Calculated properties

## gas-phase ligand exchange Rh(acac)(cod) + Al(CH3)3 → Rh(CH3)(cod) + Al(acac)(CH3)2, acac: acetylacetonate, cod: 1,5-cyclooctadiene
PBE0-D3(BJ)//ωB97X-D3(BJ) results
remark: not checked against measurements
ΔH_rxn at 298 K: -56.6 kJ/mol

## clean Si(100)-p(2×2) with buckled dimers, intact adsorbed SiH3(NEt2), surface concentration Γ = 0.85 nm⁻²
r2SCAN on r2SCAN+rVV10 geometries results
remark: at best metastable, as a reacted form is lower
adsorption-induced vacuum level shift ΔE_vac (relative to the surface without adsorbate): -1.21 eV